DFT results

r2SCAN+rVV10 gives C17H12BrNO (P-1) a n(N 2p) per atom summed over filled states of 3.7, a centroid of the occupied N 2p PDOS (E_VBM = 0) of -6.17 eV, a n(Br 4p) per atom summed over filled states of 5.0 and a centroid of the occupied Br 4p PDOS (E_VBM = 0) of -2.51 eV.
r2SCAN meta-GGA predicts that CdPdNpO6 (P-31c) has an electron effective mass in the ab plane of 5.2 mₑ and a me*[001] of 7.1 mₑ.
r2SCAN meta-GGA predicts that CaGa2Bi (P4/mmm) has an elastic tensor component C11 of 65.1 GPa, an elastic tensor component C12 of 40.4 GPa, an elastic tensor component C13 of 29.9 GPa, an elastic tensor component C33 of 57.6 GPa, an elastic tensor component C44 of 22.8 GPa and an elastic tensor component C66 of 6.3 GPa.
r2SCAN meta-GGA gives Pd3In2S2 (R-3m) a G of 26.1 GPa, a Young's modulus of 70.4 GPa, a negative ratio of transverse to axial strain of 0.35, a mass per unit volume of 7.67 g cm⁻³, a bulk modulus of 78.0 GPa and a universal elastic anisotropy (AU) of 0.86.